* an α-In2Se3-type monolayer of Al2SSe2 (Se-Al-S-Al-Se from the bottom), relaxed from a polar start, fourfold metal below and sixfold above: r2SCAN+rVV10 (remark: not checked against measurements) distance between the top and bottom atomic planes 6.01 Å, signed height of the middle anion over the average metal z 0.341 Å, out-of-plane 2D polarisation (positive upwards) -18.43 pC/m, electrostatic potential jump across the slab, top minus bottom vacuum -2.081 V